We ran PBEsol on H on C's site in 3C-SiC [F-43m] (charge +1, H relaxed off the site, like an interstitial beside a vacancy) (remark: from a small supercell, whose images affect the defect strongly) and found that its distance from H to Si (the 2 nearest Si among the neighbors of H and of its starting site) is 1.65 Å, its stretching force constant between H and Si (the 2 nearest Si among the neighbors of H and of its starting site) is 2.3 eV/Å², its distance from H to Si (the 3rd to 4th nearest Si among the neighbors of H and of its starting site) is 2.64 Å and its stretching force constant between H and Si (the 3rd to 4th nearest Si among the neighbors of H and of its starting site) is 0.8 eV/Å².